DFT results

| Crystal | Space group | Functional | Incompressibility [GPa] |
|---|---|---|---|
| Tm5GaTe4 | C2/m | r²SCAN | 64 |